We ran r2SCAN on HSE06 geometries on C on O's site next to Ga on Zr's site in monoclinic ZrO2 in P21/c (charge +2, spin 1/2, on the O site with 3 Zr at a mean 2.09 Å, about C1 symmetry, nucleus: Zr with 7 O at 2.05 to 2.28 Å, 3.11 Å from the atom with the most spin) (remark: the isotropic part is numerically unsure by about 3 MHz; the isotropic part lacks core polarization; in a test radical the isotropic part was over 25% off the all-electron value) and found that its ⁹¹Zr isotropic hyperfine coupling constant is -10.5 MHz.

We ran DD-PBE0 on HSE06 geometries on lanthanum at the hafnium position neighboring an oxygen vacancy in ordered Hf₀.₅Zr₀.₅O₂ in Pc, monoclinic (polar orthorhombic phase, Hf and Zr in alternate (001) planes, charge +2, spin 1/2, on the O site with 2 Hf and 1 Zr at a mean 2.11 Å, about C1 symmetry, nucleus: Zr with 7 O at 2.03 to 2.28 Å, 2.28 Å from the atom with the most spin) (remark: the defect's images may have set the spin's place; the isotropic part is numerically unsure by about 3 MHz; the isotropic part lacks core polarization) and found that its ⁹¹Zr isotropic hyperfine coupling constant is 4.74 MHz.